Sr₂Bi₃ in Pnna by HSE06 + spin-orbit coupling => intrinsic electron or hole concentration at 300 K 9.5e+20 cm⁻³, intrinsic electron or hole concentration at 600 K 9.8e+20 cm⁻³, intrinsic electron or hole concentration at 900 K 1e+21 cm⁻³
CaLa₂Te₄ in I4̄2d by HSE06 + spin-orbit coupling => intrinsic electron or hole concentration at 900 K 6.4e+15 cm⁻³
As2Te2S in P-1 by r2SCAN + spin-orbit coupling (remark: The undoped crystal's own electrons and holes change the coefficient by 10 μV/K or more up to 10¹⁹ per cm³ at 600 K and up to 10²⁰ at 900 K, and the second set's often at heavier doping and lower temperature too. Those values, of which some even have their sign reversed, hang on the gap, and on giving electrons and holes the same relaxation time. r2SCAN usually makes a gap too narrow. HSE06 gives these bands a gap of 0.74 eV) => intrinsic electron or hole concentration at 300 K 5.2e+15 cm⁻³, intrinsic electron or hole concentration at 600 K 1.2e+18 cm⁻³, intrinsic electron or hole concentration at 900 K 1e+19 cm⁻³
Cu₂InAlS₄ in I4̄2m by HSE06 + spin-orbit coupling => intrinsic electron or hole concentration at 900 K 9.9e+14 cm⁻³
Ag2HgSiO4 in Fmm2 by HSE06 + spin-orbit coupling => intrinsic electron or hole concentration at 600 K 2.2e+15 cm⁻³, intrinsic electron or hole concentration at 900 K 1.6e+17 cm⁻³
bismuth telluride in R3m by HSE06 + spin-orbit coupling => intrinsic electron or hole concentration at 300 K 1.7e+17 cm⁻³, intrinsic electron or hole concentration at 600 K 5.4e+18 cm⁻³, intrinsic electron or hole concentration at 900 K 2.2e+19 cm⁻³
Tb₂SnS₅ in Pbam by r2SCAN + spin-orbit coupling (remark: The undoped crystal's own electrons and holes change the coefficient by 10 μV/K or more up to 10¹⁹ per cm³ at 600 K and up to 10²⁰ at 900 K, and the second set's often at heavier doping and lower temperature too. Those values, of which some even have their sign reversed, hang on the gap, and on giving electrons and holes the same relaxation time. r2SCAN usually makes a gap too narrow. In the DFT code and without spin-orbit coupling, HSE06 gives these bands a gap of 0.93 eV) => intrinsic electron or hole concentration at 300 K 1.9e+15 cm⁻³, intrinsic electron or hole concentration at 600 K 6e+17 cm⁻³, intrinsic electron or hole concentration at 900 K 5.7e+18 cm⁻³
Cu₂HgGeSeS₃ in Cm by HSE06 + spin-orbit coupling => intrinsic electron or hole concentration at 600 K 2e+15 cm⁻³, intrinsic electron or hole concentration at 900 K 9.5e+16 cm⁻³